DFT results

When trigonal La2SbI2 [P-3m1] is calculated with vdW-DF3-opt2, the magnetization M is 0.0 μB/atom. We ran r2SCAN+rVV10 on tetragonal Sr2ScIrSb2 [P-4m2] and found that its magnetization M is 0.0 μB/atom. When cubic Ca2AlAsO6 [Fm-3m] is calculated with r2SCAN+rVV10, the magnetization M is 0.0 μB/atom. We ran r2SCAN on monoclinic TlGeBO5 [C2/c] and found that its magnetization M is 0.0 μB/atom. We ran HSE06 on Y2PoO2 [I4/mmm] and found that its magnetization M is 0.0 μB/atom. When hexagonal Al3BC [P63/mmc] is calculated with r2SCAN+rVV10, the magnetization M is 0.0 μB/atom. When KBaCa2Sb2F [Cmcm] is calculated with r2SCAN, the magnetization M is 0.0 μB/atom. We ran PBE on Ca3Au4 [R-3] and found that its magnetization M is 0.0 μB/atom.